Relaxed structures from a DFT study of Ca on Al's site in ScAl7N8 (Cm)

They can include metastable forms and reference structures, such as a clean host or a free molecule. Learned potentials proposed many of the starting structures, and made any amorphous part.

A periodic cell (Al27CaN32Sc4, charge -1), relaxed in r2SCAN with forces of up to 0.17 eV/Å left:
64
Lattice="-5.0116 6.3218 5.4805 5.0116 6.3218 -5.4805 -5.0257 6.3218 -5.484" pbc="T T T"
Al 0.086 11.039 -8.219
Al -2.536 9.441 -7.354
N -0.64 9.498 -7.418
Ca -2.487 12.645 -7.327
N -0.204 12.644 -7.287
Al 0.032 6.323 -5.461
N 1.986 6.322 -5.458
Sc 4.977 6.323 -5.474
Al -4.99 9.486 -5.459
N -3.041 9.496 -5.477
Sc -0.015 9.499 -5.483
N 2.054 9.532 -5.524
Al -4.989 15.803 -5.458
N -3.04 15.794 -5.477
N -3.106 12.644 -5.179
Al -2.477 7.892 -4.573
Al 2.535 7.976 -4.577
N -0.619 7.809 -4.544
N -5.607 8.002 -4.486
N -5.617 10.938 -4.468
Al -2.491 11.078 -4.475
N -0.588 11.17 -4.485
Al -2.491 14.21 -4.475
N -5.616 14.351 -4.468
N -5.608 17.288 -4.487
N 1.817 4.484 -2.898
N 1.817 8.162 -2.899
N -3.024 4.705 -2.765
Al -0.009 4.716 -2.777
N -3.024 7.941 -2.765
Al -0.009 7.93 -2.777
Al -4.925 7.929 -2.738
Al -4.985 11.036 -2.723
N -3.087 11.028 -2.67
Al 0.028 11.091 -2.725
Al -4.986 14.253 -2.723
N -3.087 14.262 -2.67
N -0.589 6.323 -1.97
Al -2.53 6.322 -1.863
Al -7.546 9.527 -1.874
N -5.65 9.469 -1.938
N -0.645 12.645 -1.933
N -0.54 3.137 -1.812
Al -2.43 3.172 -1.828
Al -2.429 9.474 -1.829
N -0.539 9.508 -1.811
Al -7.457 12.644 -1.823
N -5.539 12.645 -1.83
Al -2.524 12.645 -1.836
Al -4.903 6.323 0.044
N -2.949 6.323 0.038
Sc -0.079 6.323 0.035
N -2.956 9.435 -0.045
Sc -5.026 9.468 -0.002
N -7.999 12.645 -0.014
Al -2.477 10.99 0.904
Al -7.489 11.076 0.907
N -5.63 11.158 0.937
Al -2.456 4.721 0.96
N -5.6 7.798 0.996
Al -2.456 7.925 0.961
N -3.079 4.802 2.761
N -3.079 7.843 2.761
Al -4.983 7.877 2.756

A periodic cell (Al27CaN32Sc4, charge +1, atomic moments summing to 1.4 μB), relaxed in r2SCAN with forces of up to 0.18 eV/Å left:
64
Lattice="-5.0116 6.3218 5.4805 5.0116 6.3218 -5.4805 -5.0257 6.3218 -5.484" pbc="T T T"
Al 0.092 10.988 -8.241
N -0.643 9.493 -7.412
Ca -2.505 12.645 -7.424
Al -2.523 9.396 -7.316
N -0.179 12.645 -7.286
Al 0.027 6.323 -5.459
Al -4.995 9.491 -5.454
N -3.043 9.487 -5.469
Sc -0.021 9.494 -5.475
N 2.048 9.534 -5.518
Al -4.995 15.798 -5.453
N -3.043 15.802 -5.469
N 1.983 6.323 -5.444
Sc -5.07 12.644 -5.431
N -3.047 12.645 -5.261
Al -2.482 7.886 -4.57
Al 2.55 7.977 -4.622
N -0.616 7.807 -4.522
N -5.61 7.997 -4.485
N -5.618 10.947 -4.468
Al -2.489 11.077 -4.483
N -0.591 11.159 -4.482
Al -2.489 14.213 -4.483
N -5.618 14.342 -4.469
N -5.611 17.293 -4.486
N 1.81 4.434 -2.911
N 1.809 8.213 -2.912
Al -0.05 4.708 -2.762
Al -0.051 7.938 -2.762
Al -4.919 7.98 -2.761
N -3.024 4.732 -2.744
N -3.024 7.914 -2.744
Al -4.988 11.047 -2.722
N -3.091 11.029 -2.679
Al 0.014 11.095 -2.721
Al -4.988 14.242 -2.721
N -3.091 14.26 -2.679
N -0.538 6.323 -1.954
N -5.654 9.474 -1.932
N -0.653 12.645 -1.927
N -0.544 3.139 -1.807
Al -2.442 3.162 -1.827
Al -2.465 6.323 -1.848
Al -2.441 9.484 -1.827
N -0.543 9.506 -1.807
Al -7.534 9.571 -1.836
Al -7.45 12.644 -1.819
N -5.54 12.645 -1.82
Al -2.53 12.645 -1.84
N -2.965 6.323 0.012
N -2.963 9.433 -0.037
Sc -5.032 9.474 0.006
N -7.988 12.645 -0.011
Sc -0.019 12.645 -0.006
Al -4.922 6.323 0.1
Al -2.462 10.99 0.858
Al -7.494 11.081 0.91
Al -2.459 4.726 0.957
N -5.603 7.808 0.999
Al -2.459 7.919 0.958
N -5.627 11.161 0.959
N -3.09 4.804 2.753
N -3.089 7.841 2.753
Al -4.997 7.872 2.76

A periodic cell (Al27CaN32Sc4, charge +3), relaxed in r2SCAN with forces of up to 0.96 eV/Å left:
64
Lattice="-5.0116 6.3218 5.4805 5.0116 6.3218 -5.4805 -5.0257 6.3218 -5.484" pbc="T T T"
Al 0.085 11.033 -8.225
N -0.663 9.514 -7.424
Al -2.488 9.343 -7.162
Ca -2.106 13.337 -6.762
N -3.466 11.674 -6.131
Sc 0.007 9.484 -5.481
N 2.065 9.522 -5.471
Al -4.974 15.815 -5.492
N -3.019 15.802 -5.52
N -3.046 9.256 -5.39
Al -4.983 9.41 -5.443
N -0.552 7.79 -4.551
Al -2.399 7.779 -4.517
Al 2.531 7.935 -4.536
N -5.631 7.954 -4.494
Al -2.494 10.824 -4.544
N -5.562 10.915 -4.505
N -0.65 11.197 -4.542
N -5.533 14.355 -4.498
N -5.608 17.308 -4.489
Al -2.382 14.677 -4.222
N -3.009 4.648 -2.798
Al -0.001 7.926 -2.776
Al -4.878 7.969 -2.806
N -3.029 7.987 -2.773
N 1.835 8.103 -2.838
N -3.079 11.068 -2.769
Al -0.002 11.12 -2.76
Al -0.215 4.828 -2.695
Al -4.981 11.052 -2.75
Al -5.004 14.256 -2.725
N -3.106 14.281 -2.635
N -0.805 6.409 -2.02
N -5.675 9.467 -1.96
N -0.63 12.675 -1.951
Al -2.722 6.354 -1.884
Al -2.4 9.487 -1.887
Al -7.575 9.613 -1.949
N -5.535 12.647 -1.856
Al -7.441 12.663 -1.852
Al -2.497 12.66 -1.892
N -0.527 3.146 -1.832
N 1.562 4.735 -1.803
N -5.029 6.334 -1.791
N -0.519 9.543 -1.833
Al -2.436 3.196 -1.741
Sc -0.377 6.319 -0.078
Sc -4.976 9.472 -0.057
N -2.918 9.475 -0.043
N -7.933 12.601 -0.034
Al -4.967 12.642 -0.012
Sc -9.993 12.664 -0.023
N -3.03 12.66 -0.031
Al -4.777 6.289 0.089
N -2.858 6.345 0.087
Al -2.339 11.082 0.565
N -5.684 7.774 0.931
Al -7.426 11.106 0.895
Al -2.428 4.697 0.975
Al -2.395 7.986 0.982
N -5.529 11.126 0.969
N -3.104 4.851 2.717
Al -4.969 7.885 2.743
N -3.077 7.93 2.739

A periodic cell (Al27CaN32Sc4, charge +3, atomic moments summing to 1.4 μB), relaxed in r2SCAN with forces of up to 1.11 eV/Å left:
64
Lattice="-5.0116 6.3218 5.4805 5.0116 6.3218 -5.4805 -5.0257 6.3218 -5.484" pbc="T T T"
Al 0.101 11.03 -8.223
N -0.666 9.511 -7.421
Al -2.493 9.343 -7.177
Ca -2.078 13.299 -6.896
N -3.408 11.643 -6.175
Sc -4.995 6.341 -5.497
Al 0.043 6.325 -5.484
N 1.981 6.343 -5.5
Sc 0.013 9.482 -5.479
N 2.062 9.528 -5.49
Al -4.983 15.815 -5.486
N -3.027 15.805 -5.52
N -3.063 9.283 -5.405
Al -5.008 9.425 -5.441
N -0.57 7.793 -4.55
Al -2.412 7.789 -4.523
N -5.633 7.957 -4.483
Al 2.522 7.954 -4.541
Al -2.49 10.809 -4.499
N -5.601 10.913 -4.485
N -0.663 11.19 -4.537
N -5.53 14.338 -4.501
N -5.61 17.305 -4.479
Al -2.392 14.641 -4.254
N 1.805 8.147 -2.86
N -2.997 4.648 -2.799
Al -0.022 7.931 -2.772
Al -4.851 7.978 -2.804
N -3.003 7.992 -2.767
N -3.099 11.068 -2.752
Al -0.23 4.795 -2.687
Al -5.006 11.046 -2.74
Al -0.004 11.119 -2.748
Al -5.008 14.249 -2.723
N -3.112 14.271 -2.653
N -0.777 6.389 -1.994
N 1.732 4.853 -1.915
Al -2.715 6.347 -1.867
N -5.679 9.455 -1.948
Al -2.404 9.493 -1.862
Al -7.585 9.621 -1.942
Al -2.507 12.661 -1.88
N -0.64 12.671 -1.946
N -0.535 3.143 -1.825
Al -2.435 3.185 -1.759
N -4.983 6.335 -1.799
N -0.531 9.546 -1.822
N -5.543 12.645 -1.845
Al -7.45 12.668 -1.846
Sc -0.32 6.287 -0.057
Sc -4.981 9.466 -0.046
N -2.922 9.479 -0.024
N -7.943 12.606 -0.029
Al -4.787 6.289 0.086
N -2.872 6.346 0.093
Al -2.351 11.086 0.609
N -5.683 7.766 0.932
Al -7.428 11.104 0.899
Al -2.443 4.704 0.978
Al -2.392 7.971 0.976
N -5.524 11.129 0.976
N -3.115 4.861 2.726
Al -4.984 7.884 2.748
N -3.086 7.934 2.736

A periodic cell (Al27CaN32Sc4, atomic moments summing to 0.7 μB), relaxed in r2SCAN with forces of up to 0.21 eV/Å left:
64
Lattice="-5.0116 6.3218 5.4805 5.0116 6.3218 -5.4805 -5.0257 6.3218 -5.484" pbc="T T T"
Al 0.092 11.043 -8.213
N -0.635 9.5 -7.418
Ca -2.526 12.647 -7.391
Al -2.515 9.406 -7.321
N -0.249 12.645 -7.293
Al 0.034 6.323 -5.463
Sc 4.996 6.323 -5.468
N -3.037 9.493 -5.471
Sc -0.016 9.509 -5.482
N 2.055 9.533 -5.518
N -3.037 15.796 -5.473
N 1.988 6.324 -5.447
Al -4.986 9.487 -5.449
Al -4.986 15.802 -5.449
N -3.086 12.645 -5.235
Al -2.474 7.891 -4.567
Al 2.556 7.978 -4.61
N -0.608 7.811 -4.537
N -5.604 7.999 -4.479
N -5.616 10.939 -4.466
Al -2.489 11.088 -4.484
N -0.59 11.169 -4.483
Al -2.489 14.201 -4.484
N -5.616 14.35 -4.466
N -5.603 17.291 -4.48
N 1.799 4.43 -2.914
N 1.799 8.215 -2.914
N -3.018 4.708 -2.758
Al -0.057 4.713 -2.764
N -3.017 7.938 -2.758
Al -0.056 7.933 -2.765
Al -4.919 7.925 -2.732
Al -4.981 11.038 -2.724
N -3.085 11.032 -2.675
Al 0.019 11.098 -2.725
Al -4.981 14.251 -2.724
N -3.085 14.257 -2.675
N -0.58 6.324 -1.96
Al -2.532 6.323 -1.852
N -5.647 9.467 -1.937
N -0.644 12.645 -1.919
N -0.538 3.133 -1.805
Al -2.435 3.165 -1.83
Al -2.434 9.481 -1.83
N -0.537 9.512 -1.806
Al -7.527 9.56 -1.842
Al -7.446 12.644 -1.819
N -5.534 12.644 -1.827
Al -2.521 12.645 -1.838
Al -4.923 6.323 0.037
N -2.963 6.323 0.034
Sc -0.068 6.322 0.048
N -2.957 9.434 -0.037
Sc -5.028 9.458 -0.001
N -7.982 12.644 -0.011
Al -2.454 10.991 0.869
Al -7.486 11.075 0.913
N -5.619 11.156 0.944
Al -2.455 4.732 0.955
N -5.602 7.798 0.998
Al -2.454 7.913 0.955
N -3.084 4.803 2.755
N -3.084 7.842 2.755
Al -4.992 7.869 2.755

A periodic cell (Al27CaN32Sc4, charge +2, atomic moments summing to 2.2 μB), relaxed in r2SCAN:
64
Lattice="-5.0116 6.3218 5.4805 5.0116 6.3218 -5.4805 -5.0257 6.3218 -5.484" pbc="T T T"
Al 0.097 10.985 -8.245
N -0.645 9.499 -7.413
Ca -2.532 12.644 -7.399
Al -2.517 9.388 -7.307
N -0.205 12.645 -7.278
Al 0.022 6.323 -5.462
Al -4.993 9.493 -5.454
N -3.043 9.492 -5.468
Sc -0.011 9.5 -5.476
N 2.057 9.53 -5.516
Al -4.993 15.796 -5.454
N -3.043 15.797 -5.468
N 1.985 6.323 -5.447
N -3.036 12.645 -5.242
Al -2.482 7.888 -4.573
Al 2.564 7.971 -4.643
N -0.614 7.811 -4.527
N -5.606 7.996 -4.485
N -5.613 10.952 -4.471
Al -2.478 11.057 -4.474
N -0.589 11.161 -4.48
Al -2.478 14.233 -4.473
N -5.613 14.337 -4.471
N -5.606 17.293 -4.485
N 1.795 4.433 -2.925
N 1.795 8.212 -2.925
Al -0.084 4.716 -2.763
Al -0.084 7.93 -2.764
Al -4.914 7.983 -2.765
N -3.024 4.73 -2.746
N -3.024 7.915 -2.746
Al -4.993 11.047 -2.721
N -3.093 11.029 -2.68
Al 0.014 11.093 -2.717
Al -4.993 14.242 -2.721
N -3.093 14.261 -2.68
N -0.55 6.323 -1.949
N -5.657 9.469 -1.932
N -0.651 12.645 -1.927
N -0.54 3.144 -1.809
Al -2.441 3.163 -1.825
Al -2.482 6.323 -1.847
Al -2.441 9.482 -1.825
N -0.54 9.501 -1.809
Al -7.529 9.579 -1.826
Al -7.447 12.645 -1.827
N -5.538 12.645 -1.822
Al -2.529 12.645 -1.847
N -2.958 6.323 0.02
N -2.955 9.437 -0.036
Sc -5.023 9.468 0.004
N -7.975 12.645 -0.016
Sc -0.01 12.644 -0.003
Al -4.912 6.323 0.11
Sc -0.055 6.323 0.051
Al -2.448 10.997 0.837
Al -7.494 11.08 0.908
Al -2.455 4.719 0.96
N -5.6 7.807 1
Al -2.455 7.926 0.96
N -5.625 11.156 0.954
N -3.091 4.795 2.755
Al -4.997 7.874 2.763
N -3.091 7.851 2.755

A periodic cell (Al27CaN32Sc4, charge -1), relaxed in r2SCAN with forces of up to 0.16 eV/Å left:
64
Lattice="-5.0116 6.3218 5.4805 5.0116 6.3218 -5.4805 -5.0257 6.3218 -5.484" pbc="T T T"
Al 0.022 11.039 -8.179
N -0.649 9.462 -7.423
Al -2.525 9.474 -7.325
Al -2.465 12.642 -7.304
N -0.549 12.642 -7.292
Ca 0.013 6.32 -5.481
N 2.348 6.32 -5.47
Al -4.98 9.463 -5.463
N -3.061 9.5 -5.481
Sc -0.019 9.507 -5.471
N 2.064 9.454 -5.47
N -2.979 12.642 -5.485
Al -4.979 15.821 -5.462
N -3.06 15.783 -5.481
N -5.621 10.93 -4.555
N -5.621 14.353 -4.555
Al -2.522 7.924 -4.507
Al 2.624 7.92 -4.521
N -5.537 8.009 -4.455
Al -2.478 11.077 -4.549
N -0.604 11.18 -4.506
Al -2.478 14.207 -4.548
N -5.537 17.275 -4.455
N -0.707 8.064 -4.331
Al -5.011 11.036 -2.805
Al 0.026 11.071 -2.757
Al -5.011 14.248 -2.804
N -3.103 4.721 -2.672
Al 0.017 4.708 -2.68
N 1.938 4.753 -2.723
Al -4.99 7.923 -2.698
N -3.103 7.919 -2.672
Al 0.017 7.932 -2.681
N 1.938 7.888 -2.723
N -3.084 11.052 -2.734
N -3.084 14.231 -2.733
N -5.653 12.642 -2.163
N -0.571 12.642 -1.987
N -0.615 6.321 -1.93
N -5.661 9.501 -1.943
Al -7.493 12.642 -1.888
Al -2.442 12.642 -1.865
Al -2.442 3.142 -1.812
N -0.533 3.111 -1.782
Al -2.505 6.32 -1.834
Al -7.536 9.489 -1.844
Al -2.441 9.498 -1.812
N -0.532 9.529 -1.782
Al -4.985 6.32 0.025
N -3.03 6.321 0.022
Sc -0.023 6.32 0.019
Sc -5.031 9.455 0.009
N -2.948 9.508 0.01
N -7.938 12.642 -0.007
Sc -0.062 12.642 -0.008
Al -2.465 4.71 0.934
Al -2.465 7.931 0.935
N -5.616 7.783 0.974
Al -7.534 11.038 0.974
Al -2.388 11.042 0.959
N -5.719 10.898 1.15
N -3.098 4.728 2.729
Al -4.986 7.891 2.724
N -3.099 7.913 2.73

A periodic cell (Al27CaN32Sc4, charge +1, atomic moments summing to 1.5 μB), relaxed in r2SCAN with forces of up to 0.18 eV/Å left:
64
Lattice="-5.0116 6.3218 5.4805 5.0116 6.3218 -5.4805 -5.0257 6.3218 -5.484" pbc="T T T"
Al 0.013 11.05 -8.173
N -0.648 9.468 -7.419
Al -2.527 9.474 -7.32
Al -2.46 12.642 -7.295
N -0.548 12.642 -7.285
Al -2.526 15.81 -7.32
Sc -4.991 6.32 -5.483
N 2.331 6.32 -5.473
Al -4.981 9.464 -5.47
N -3.054 9.495 -5.472
Sc -0.015 9.526 -5.473
N 2.059 9.455 -5.472
N -2.99 12.642 -5.48
Al -4.98 15.82 -5.469
N -3.054 15.789 -5.473
N -5.631 10.935 -4.552
N -5.631 14.349 -4.552
Al -2.523 7.935 -4.494
Al 2.614 7.947 -4.503
N -5.542 7.989 -4.47
Al -2.48 11.081 -4.549
N -0.605 11.18 -4.49
Al -2.48 14.203 -4.549
N -5.543 17.295 -4.469
N -0.689 8.049 -4.327
Al -4.986 10.985 -2.825
Al -4.986 14.299 -2.825
N -3.11 4.722 -2.68
Al 0.035 4.702 -2.665
N 1.942 4.754 -2.717
Al -4.999 7.912 -2.693
N -3.11 7.919 -2.68
Al 0.035 7.938 -2.666
N 1.942 7.887 -2.717
N -3.083 11.05 -2.729
Al 0.021 11.061 -2.746
N -3.084 14.234 -2.73
N -5.648 12.642 -2.23
N -0.628 6.32 -1.961
N -0.579 12.642 -1.952
N -5.659 9.494 -1.939
Al -7.526 12.642 -1.895
Al -2.452 12.642 -1.897
N -0.533 3.117 -1.784
Al -2.445 3.15 -1.813
Al -2.527 6.32 -1.832
Al -2.445 9.49 -1.813
N -0.532 9.523 -1.784
Al -4.983 6.32 0.034
N -3.029 6.32 0.024
Sc -0.03 6.32 -0.002
Sc -5.027 9.436 0.007
N -2.952 9.507 0.008
N -7.868 12.642 -0.003
Ca -5.064 12.642 -0.041
Al -2.48 4.713 0.931
Al -2.48 7.928 0.931
N -5.616 7.782 0.99
Al -7.534 11.027 0.987
Al -2.398 11.015 0.977
N -5.701 10.914 1.153
N -3.097 4.734 2.737
Al -4.991 7.901 2.735
N -3.097 7.907 2.737

A periodic cell (Al27CaN32Sc4, charge +3), relaxed in r2SCAN with forces of up to 0.31 eV/Å left:
64
Lattice="-5.0116 6.3218 5.4805 5.0116 6.3218 -5.4805 -5.0257 6.3218 -5.484" pbc="T T T"
Al 0.032 11.053 -8.024
N -0.656 9.462 -7.4
Al -2.563 15.818 -7.387
N -0.556 12.662 -7.268
Al -2.51 9.414 -7.242
Al -2.448 12.681 -7.228
N -2.882 6.3 -5.452
N 2.059 9.413 -5.475
N -3.143 9.477 -5.463
Sc -0.017 9.527 -5.451
N -3.064 12.664 -5.463
Al -4.968 15.771 -5.509
N -2.941 15.808 -5.461
Ca -0.393 6.27 -5.375
Al -2.524 11.077 -4.578
N -5.668 7.941 -4.487
Al 2.501 7.903 -4.468
Al -2.553 7.985 -4.46
N -5.661 10.935 -4.549
N -0.64 11.22 -4.527
Al -2.49 14.159 -4.51
N -5.718 14.426 -4.546
N -5.259 17.323 -4.441
N -0.736 8.11 -4.312
Al -5.013 11.041 -2.799
N -3.113 11.025 -2.784
Al -0.039 11.092 -2.772
Al -5.04 14.253 -2.781
Al -5.026 7.905 -2.706
N -3.138 7.924 -2.658
Al 0.001 7.945 -2.682
N 1.899 7.871 -2.694
N -3.118 14.224 -2.726
N -3.087 4.719 -2.63
N 2.066 4.737 -2.617
Al 0.231 4.718 -2.441
N -5.657 12.642 -2.128
N -0.61 6.275 -2.02
N -5.687 9.483 -1.952
N -0.681 12.673 -1.986
N -0.551 3.15 -1.861
Al -2.468 9.523 -1.872
Al -7.501 12.624 -1.937
Al -2.55 12.587 -1.925
Al -2.463 3.125 -1.813
Al -2.513 6.331 -1.839
N -0.556 9.528 -1.768
Al -0.038 3.137 0.035
Sc -0.125 6.349 0.042
Al -4.976 6.356 0.027
N -3.022 6.357 0.018
Sc -5.393 9.597 -0.002
N -2.987 9.732 0.023
N -2.907 12.269 0.009
N -3.829 11.013 0.104
Al -2.499 4.707 0.931
N -5.597 7.859 0.943
Al -2.558 7.938 0.989
Al -8.214 11.058 1.012
Al -2.118 10.986 1.188
N -3.156 4.734 2.724
Al -5.019 7.896 2.707
N -3.141 7.906 2.768
Sc -5.007 6.41 5.372

A periodic cell (Al27CaN32Sc4, atomic moments summing to 0.7 μB), relaxed in r2SCAN with forces of up to 0.20 eV/Å left:
64
Lattice="-5.0116 6.3218 5.4805 5.0116 6.3218 -5.4805 -5.0257 6.3218 -5.484" pbc="T T T"
Al 0.017 11.035 -8.176
N -0.646 9.455 -7.415
Al -2.522 9.471 -7.324
Al -2.462 12.638 -7.306
N -0.548 12.636 -7.292
Al -2.522 15.802 -7.323
N 2.303 6.313 -5.474
N 2.061 9.446 -5.47
Al -4.979 9.458 -5.466
N -3.055 9.494 -5.478
Sc -0.013 9.504 -5.471
N -2.979 12.637 -5.486
Al -4.98 15.815 -5.468
N -3.056 15.779 -5.477
N -5.625 10.929 -4.552
N -5.625 14.343 -4.553
Al -2.546 7.922 -4.498
Al 2.615 7.907 -4.525
N -5.542 8.006 -4.455
Al -2.476 11.075 -4.548
N -0.601 11.169 -4.506
Al -2.475 14.198 -4.549
N -5.541 17.266 -4.456
N -0.714 8.041 -4.322
Al -4.99 10.998 -2.818
Al 0.029 11.064 -2.756
Al -4.99 14.274 -2.818
N -3.107 4.714 -2.668
Al 0.03 4.7 -2.664
N 1.939 4.746 -2.722
Al -4.993 7.915 -2.696
N -3.106 7.914 -2.669
Al 0.03 7.929 -2.668
N 1.941 7.884 -2.723
N -3.08 11.049 -2.732
N -3.081 14.222 -2.733
N -5.657 12.636 -2.208
N -0.565 12.637 -1.987
N -0.622 6.315 -1.945
N -5.657 9.496 -1.935
Al -7.527 12.635 -1.891
Al -2.439 12.636 -1.86
Al -2.443 3.135 -1.811
N -0.531 3.105 -1.787
Al -2.516 6.314 -1.83
Al -2.443 9.492 -1.81
N -0.531 9.522 -1.788
Al -4.981 6.315 0.027
N -3.028 6.315 0.025
Sc -0.02 6.314 0.01
Sc -5.026 9.446 0.01
N -2.952 9.505 0.011
N -7.923 12.636 -0.004
Ca -5.055 12.631 -0.033
Sc -0.073 12.636 -0.003
Al -2.472 4.702 0.93
Al -2.472 7.927 0.932
N -5.612 7.782 0.973
Al -7.561 11.029 0.984
Al -2.397 11.042 0.958
N -5.728 10.906 1.162
N -3.093 4.72 2.73
Al -4.981 7.886 2.723
N -3.092 7.907 2.732

A periodic cell (Al27CaN32Sc4, charge +2, atomic moments summing to 0.7 μB), relaxed in r2SCAN with forces of up to 0.18 eV/Å left:
64
Lattice="-5.0116 6.3218 5.4805 5.0116 6.3218 -5.4805 -5.0257 6.3218 -5.484" pbc="T T T"
Al 0.049 11.044 -8.134
N -0.598 9.45 -7.325
Al -2.496 9.472 -7.334
Al -2.433 12.64 -7.279
N -0.536 12.641 -7.287
Al -4.926 9.443 -5.505
N 1.927 9.371 -5.473
N -2.949 12.647 -5.458
Al -4.931 15.84 -5.512
N -2.958 15.855 -5.454
N -2.941 9.431 -5.449
Sc -0.173 9.33 -5.347
Sc -5.035 12.637 -5.276
N -5.667 10.837 -4.581
N -0.575 11.111 -4.556
Al -2.451 14.227 -4.553
N -5.668 14.437 -4.597
Al -2.684 7.761 -4.519
Al 2.682 7.93 -4.497
Al -2.46 11.074 -4.548
N -5.476 8.032 -4.434
N -5.484 17.245 -4.434
N -0.755 5.549 -4.257
N -0.795 7.08 -4.209
Al -5.028 10.959 -2.864
Al -5.034 14.332 -2.889
Al 0.068 11.042 -2.797
N -3.065 4.74 -2.672
N 1.948 4.759 -2.717
N -3.069 7.894 -2.663
N 1.947 7.875 -2.719
N -3.101 11.065 -2.74
N -3.107 14.21 -2.735
Al 0.049 4.852 -2.57
Al 0.049 7.778 -2.559
Al -4.963 7.919 -2.649
N -5.732 12.641 -2.39
N -0.504 12.644 -2.099
Al -7.583 12.639 -1.954
Al -2.321 12.633 -1.974
N -0.539 3.166 -1.866
N -0.538 9.472 -1.881
Al -2.484 3.136 -1.808
Al -7.507 9.487 -1.849
N -5.609 9.506 -1.845
Al -2.481 9.498 -1.812
Al -2.492 6.316 -1.749
N -0.606 6.31 -1.68
Ca -4.618 12.786 -0.512
N -8.109 12.641 -0.124
Al -4.982 6.339 0.02
N -3.063 9.576 0.001
N -2.474 12.637 -0.027
Sc -0.187 12.639 -0.044
N -3.057 6.318 0.063
Sc -5.149 9.703 0.118
Al -2.521 4.666 0.904
N -5.58 7.898 0.919
Al -2.522 7.97 0.9
Al -2.341 11.032 0.976
Al -7.684 11.194 0.955
N -3.083 4.683 2.708
Al -4.946 7.929 2.68
N -3.082 7.953 2.707

A periodic cell (Al27CaN32Sc4, charge -1), relaxed in r2SCAN with forces of up to 0.18 eV/Å left:
64
Lattice="-5.0116 6.3218 5.4805 5.0116 6.3218 -5.4805 -5.0257 6.3218 -5.484" pbc="T T T"
Al 0.012 10.992 -8.196
N -0.651 9.422 -7.452
Al -2.52 9.471 -7.346
Al -2.467 12.581 -7.266
N -0.626 12.342 -7.124
N -2.918 6.34 -5.493
Al 0.018 6.328 -5.478
N -3.025 9.486 -5.483
Sc -0.041 9.52 -5.517
N 2.016 9.517 -5.509
N -2.999 12.64 -5.444
Al 0.018 12.586 -5.408
Al -5 15.812 -5.428
N -3.074 15.813 -5.424
Al 2.503 7.916 -4.607
N -0.511 7.832 -4.516
Al -2.402 7.895 -4.541
N -5.606 10.94 -4.485
Al -2.484 11.073 -4.521
Al -2.476 14.211 -4.543
N -5.618 14.317 -4.498
N -5.612 17.306 -4.48
N -0.615 11.127 -4.431
Al -4.977 14.238 -2.753
N -3.08 4.742 -2.727
N 1.922 4.733 -2.742
Al 0.037 4.773 -2.75
Ca -5.076 7.905 -2.717
N -2.809 7.924 -2.728
Al 0.046 7.893 -2.729
N 2.006 7.889 -2.718
N -3.086 11.045 -2.714
Al -4.996 11.096 -2.713
Al 0.029 11.082 -2.718
N -3.072 14.243 -2.727
N -0.643 12.641 -1.966
N -0.533 3.19 -1.886
N -0.565 6.315 -1.92
Al -2.442 3.175 -1.836
Al -2.456 6.325 -1.843
Al -7.571 9.538 -1.8
Al -2.384 9.487 -1.819
N -0.464 9.501 -1.792
N -5.757 9.764 -1.757
Al -2.514 12.644 -1.844
Al -7.448 12.657 -1.842
N -5.542 12.696 -1.846
Al 0.034 3.171 -0.048
N -3.017 6.316 0.019
Sc -0.023 6.311 0.023
Sc -5.011 9.521 0.043
N -2.926 9.487 -0.003
N -3.067 12.619 -0.007
N -0.685 1.667 0.662
Al -2.467 4.715 0.949
Al -2.47 7.917 0.939
Al -7.483 11.092 0.945
Al -2.46 11.06 0.94
N -5.61 7.795 0.969
N -5.614 11.199 1.003
N -3.098 4.786 2.747
Al -5.005 7.884 2.733
N -3.098 7.887 2.744
Sc -4.991 6.309 5.43

A periodic cell (Al27CaN32Sc4, charge +1, atomic moments summing to 1.4 μB), relaxed in r2SCAN with forces of up to 0.18 eV/Å left:
64
Lattice="-5.0116 6.3218 5.4805 5.0116 6.3218 -5.4805 -5.0257 6.3218 -5.484" pbc="T T T"
Al 0.034 10.934 -8.228
N -0.664 9.431 -7.423
Al -2.54 9.472 -7.338
Al -2.534 12.581 -7.262
N -0.636 12.275 -7.083
N -2.933 6.333 -5.493
Al 0.025 6.324 -5.463
N 1.956 6.314 -5.47
Al -4.99 9.495 -5.502
N -3.027 9.489 -5.473
Sc -0.027 9.512 -5.495
N 2.028 9.509 -5.488
N -2.989 12.642 -5.444
Sc -5.045 12.652 -5.443
Al -4.991 15.812 -5.419
N -3.064 15.815 -5.427
N -5.661 7.992 -4.733
Al -2.413 7.893 -4.616
Al 2.539 7.919 -4.591
N -0.535 7.826 -4.482
N -5.595 10.963 -4.481
Al -2.489 11.073 -4.519
Al -2.473 14.219 -4.532
N -5.613 14.328 -4.478
N -5.613 17.31 -4.477
N -0.616 11.131 -4.436
N -3.084 4.734 -2.721
N 1.911 4.74 -2.73
Al 0.022 4.766 -2.74
N -2.735 7.906 -2.716
Al 0.082 7.899 -2.724
N 2.033 7.885 -2.704
N -3.082 11.046 -2.711
Al -4.987 11.107 -2.716
Al 0.038 11.089 -2.713
Al -4.972 14.234 -2.735
N -3.075 14.246 -2.721
Ca -5.082 7.861 -2.647
N -0.646 12.642 -1.967
N -0.53 3.192 -1.856
N -0.578 6.339 -1.92
Al -2.436 3.159 -1.818
Al -2.445 6.244 -1.787
Al -7.566 9.54 -1.792
N -0.46 9.489 -1.797
Al -2.361 9.555 -1.778
N -5.729 9.739 -1.777
Al -7.452 12.654 -1.841
N -5.542 12.692 -1.824
Al -2.515 12.654 -1.837
N -3.021 6.32 0.032
N -2.926 9.49 0.004
Al -4.964 6.278 0.15
Sc -5.006 9.538 0.064
Al -7.483 11.092 0.942
Al -2.453 4.709 0.967
N -5.603 7.811 0.973
Al -2.463 7.927 0.96
Al -2.463 11.069 0.952
N -5.617 11.202 1.014
Al -5.004 7.894 2.749
N -3.094 4.775 2.756
N -3.098 7.889 2.754
Sc -5.002 6.315 5.431
